First-principles data

We ran r²SCAN on ordered Sr1.5Ca0.5Al2O5 (P1) (remark: doubtful: the cell and its end members may not have kept one structure) and found that its mixing energy relative to Ca2Al2O5 and Sr2Al2O5 in the Ima2 structure is 2.975 meV atom⁻¹. We ran GGA-PBEsol on SrCaAl2O5 (Cm) (remark: doubtful: the cell and its end members may not have kept one structure) and found that its mixing energy relative to Ca2Al2O5 and Sr2Al2O5 in the Ima2 structure is 12.47 meV atom⁻¹. When ordered Sr0.5Ca1.5Al2O5 (P1) is calculated with N12 (remark: doubtful: it includes the strain energy of another functional's geometry), the mixing energy relative to Ca2Al2O5 and Sr2Al2O5 in the Ima2 structure is 3.780 meV atom⁻¹.